First-principles data

r2SCAN+rVV10 gives the 180° domain wall on (010) in polar orthorhombic (Pca21) ZrO2 (with the tetragonal pattern reversed and the polar layers shifted by half a cell, at -3% biaxial strain across the polar axis) a mean bond distance around Zr atoms in the domain interior of 2.135 Å, a ⟨d(Zr)⟩ at the DW of 2.171 Å and a Zr mean bond length (moving domain wall, transition state) of 2.171 Å.